Simulation summary

formula  space group  case  theory  remark  result
trigonal Pb2SnNb3O9  P-3m1  -  r2SCAN  -  average volume per atom 13.3 Å^3/atom
PtNi3Si4  R3  -1.5% biaxial strain in the (0001) plane  PET-OMat-S (machine-learned potential)  -  E_strain 3.292 meV per atom; mean biaxial stress (tension positive) -2.693 GPa
trigonal Zr4Nb2C3N3  P3m1  -  PET-OMat-S (machine-learned potential)  -  enthalpy of formation -1.21 eV per atom
SnGeSeTe  -  two-dimensional crystal  HSE06@PBE  doubtful  electron affinity 3.27 eV
trigonal Co2AlSi2  P-3m1  +3.38% shear strain between [11-20] and [0001]  r2SCAN+rVV10  -  electronic DOS in a window of about ±0.2 eV centered on the Fermi energy 0.294 states/eV per atom
monoclinic HfZrTi2O8  P2  -  LDA  doubtful  electron effective mass m* 3.51 mₑ
Ba3Sn2TiO9  P4/mmm  -1.6% biaxial strain in the (100) plane  r2SCAN  -  lattice parameter c 12.05 Å; crystal density 6.946 g cm⁻³; mean nearest-neighbour (NN) spacing 2.170 Å; distance from tin to the closest atom in its first coordination shell 2.015 Å; longest Sn bond length in the first coordination shell 2.070 Å; strain along the (100) plane normal 1.104 %
cubic CsPbBr3  Pm-3m  +5.4% shear strain between [110] and [001]  HSE06@PBE  -  calculated direct band gap 1.860 eV